Simulation summary

formula & symmetry & system & functional & remark & V/N [Å3/atom] \\
\hline
WCr$_{3}$V$_{8}$ & C2/m, monoclinic & - & GGA-PBEsol & - & 13 \\
TaTiN2 & Pmc21 & - & GGA-PBEsol & - & 12 \\
Ba4P2O & Cmce & +1% biaxial strain in the (001) plane & HSE06 hybrid DFT & - & 32 \\
AlTa$_{3}$B$_{8}$ & P6/mmm, hexagonal & - & r2SCAN meta-GGA & - & 9 \\
GaAl$_{2}$SbAs$_{2}$ & P1, triclinic & - & r2SCAN meta-GGA & - & 25 \\
IrAsTe & P2$_{1}$3, cubic & - & DFT-LDA & - & 19 \\
H$_{2}$SeCl & P1, triclinic & - & DFT-LDA & doubtful & 17 \\
TlKF2 & R-3m & - & SCAN+rVV10 & - & 20 \\